Simulation summary

CoNiB2 [Amm2]
functional: PBEsol
minimum optical phonon frequency ω_min at the Γ point (imaginary modes negative): 242.4 cm⁻¹